formula & case & method & remark & result \\
\hline
organosilicate glass (SiCOH) with CH2 as a quarter of its bridges (modelled as Si32C16O48H32) & reaction Si-C + HCl → Si-Cl + H-C of one molecule with one Si-C bond, at one 1.86 Å bond picked as typical, with the attacked Si bonded to 2 O and 2 C, and the leaving C to 2 H and 2 Si at angles of 107°, 110° and 115° to the bond & r2SCAN+rVV10 & the glass is a bond-switching model; rough, as the saddle's unstable mode wasn't resolved & ZPE correction to the TS energy (relative to the gas-phase molecule and the empty glass) 0.09 eV \\
amorphous Si2N2O & reaction Si-O + HBr → Si-Br + H-O of one molecule with one Si-O bond, at one 1.63 Å bond picked for a low transition state and for a low product, with the attacked Si bonded to 3 O and 1 N, and the leaving O to 2 Si at an angle of 120° to the bond & r2SCAN+rVV10 & a learned potential made the glass; rough, as the saddle's unstable mode wasn't resolved; the attacked bond doesn't fully break & ZPE correction to the TS energy (relative to the gas-phase molecule and the empty glass) 0.05 eV \\
low-k organosilicate glass (SiCOH) with a 2:3 CH3:Si ratio (Si$_{27}$C$_{18}$O$_{45}$H$_{54}$ supercell) & reaction Si-O + HCl → Si-Cl + H-O of one molecule with one Si-O bond, one representative site, d(Si–O) = 1.62 Å, ∠Si–O–Si = 145°, attacked Si bound to 4 O, leaving O to 2 Si & r2SCAN+rVV10 & the glass is a bond-switching model; rough, as the saddle's unstable mode wasn't resolved & ZPE correction to the TS energy (relative to the gas-phase molecule and the empty glass) 0.12 eV \\
clean Si(001)-(2×1) with rebonded SB steps & reaction AsH2C(CH3)3(g) → AsHC(CH3)3* + H* (dissociative adsorption) at two neighbouring rebonded atoms at a step's foot (bare Si and bare Si), 4.73 nm² slab cell & r2SCAN+rVV10 & the steps were kept buckled, though a level form with spins is lower in some methods & ZPE(TS) − ZPE(separated reactants) -0.05 eV \\
borophosphosilicate glass (Si$_{28}$B$_6$P$_4$O$_{75}$, B:P:Si = 3:2:14) & reaction P-O + H2O → P-OH + H-O of one molecule with one P-O bond, one reaction site chosen for a low transition state: 1.57 Å bond, attacked P 4-fold coordinated by O, leaving O linked to 1 P and 1 Si at 128° from the bond & r2SCAN+rVV10 & the glass is a bond-switching model; the highest of 2 saddles; the H passes by way of another atom; a higher saddle may lie on the way & ZPE correction to the TS energy (relative to the gas-phase molecule and the empty glass) 0.01 eV \\
Cu$_2$O(100) with bridging OH at an areal density of 5.6/nm², standing in for copper's native oxide & reaction OH* + AcOH → OAc* + H2O (AcOH = acetic acid), lateral cell area: 1.43 nm² & r2SCAN+rVV10 & - & ΔZPE‡ relative to the separated reactants -0.01 eV \\
amorphous phase of HfO$_2$ & reaction Hf-O + NH3 → Hf-NH2 + H-O of one molecule with one Hf-O bond, one representative bond of length 2.2 Å between the attacked Hf (bound to 6 O) and the departing O (bound to 4 Hf, at 99°, 102° and 105° to the bond) & r2SCAN+rVV10 & a learned potential made the glass; other bonds change too; the attacked bond doesn't fully break & ZPE correction to the TS energy (relative to the gas-phase molecule and the empty glass) 0.02 eV; change in zero-point energy on reaction (from the free molecule and the empty glass) 0.10 eV \\
amorphous SiBCN with 8% H (modelled as Si28B24N54C8H10) & reaction B-N + HF → B-F + H-N of one molecule with one B-N bond, at one 1.46 Å bond picked as typical, with the attacked B bonded to 3 N, and the leaving N to 1 B and 2 Si at angles of 81° and 83° to the bond & r2SCAN+rVV10 & the glass is a bond-switching model; this glass's gap and easiest reactions may be those of defects; the highest of 2 saddles; a higher saddle may lie on the way & ZPE correction to the TS energy (relative to the gas-phase molecule and the empty glass) 0.02 eV \\
bond-switching model of amorphous SiO$_2$ at normal density & reaction Si-O + H2O → Si-OH + H-O of one molecule with one Si-O bond, for one 1.62 Å Si–O bond chosen for its low-energy transition state, attacked Si coordinated by 4 O, leaving O by 2 Si, Si–O–Si angle 122° & r2SCAN+rVV10 & the glass is a bond-switching model; the attacked bond doesn't fully break & ZPE correction to the TS energy (relative to the gas-phase molecule and the empty glass) 0.00 eV; change in zero-point energy on reaction (from the free molecule and the empty glass) 0.13 eV \\
amorphous carbon-doped silicon oxide (SiCOH) with a methyl/Si molar ratio of unity (represented by Si$_{22}$C$_{22}$O$_{33}$H$_{66}$) & reaction Si-CH3 + H2 → Si-H + CH4 of one molecule with one Si-CH3 bond, at one 1.85 Å Si–C linkage selected for a low-energy final state, target Si bonded to 3 O and 1 C, leaving C to 3 H and 1 Si, with Si–C–X angles of 110°, 110° and 113° & r2SCAN+rVV10 & the glass is a bond-switching model; other bonds change too & ZPE correction to the TS energy (relative to the gas-phase molecule and the empty glass) 0.14 eV \\
amorphous phase of Al$_2$SiO$_5$ & reaction Al-O + HF → Al-F + H-O of one molecule with one Al-O bond, one representative bond, d(Al–O) = 1.75 Å, forming ∠Al–O–Al = 93° and 146°, attacked Al bound to 4 O, leaving O to 3 Al & r2SCAN+rVV10 & a learned potential made the glass; other bonds change too; rough, as the saddle's unstable mode wasn't resolved; a higher saddle may lie on the way & ZPE correction to the TS energy (relative to the gas-phase molecule and the empty glass) 0.02 eV \\
amorphous Al2O3 & reaction Al-O + NH3 → Al-NH2 + H-O of one molecule with one Al-O bond, at one 1.88 Å bond picked for a low transition state, with the attacked Al bonded to 5 O, and the leaving O to 3 Al at angles of 94° and 131° to the bond & r2SCAN+rVV10 & a learned potential made the glass; other bonds change too; the attacked bond doesn't fully break & ZPE correction to the TS energy (relative to the gas-phase molecule and the empty glass) 0.02 eV; change in zero-point energy on reaction (from the free molecule and the empty glass) 0.12 eV \\